DFT results

compound & case & functional & remark & depth of the projectile at t = 66.8 fs [angstrom] & depth of the projectile at t = 93.7 fs [angstrom] & depth of the projectile at t = 113.4 fs [angstrom] & depth of the projectile at t = 128.3 fs [angstrom] & depth of the projectile at t = 144.3 fs [angstrom] \\
\hline
(0001) surface of graphite & one impact of a neutral 36 eV Ar atom, projectile launched perpendicular to the surface, aimed to miss one top-layer carbon atom by 0.70 Å and another by 0.72 Å, 0 K target, depths taken from the highest host atom, negative above it & r2SCAN molecular dynamics & one trajectory, not a mean & -0.75 & -1.37 & -2.00 & -2.60 & -3.30 \\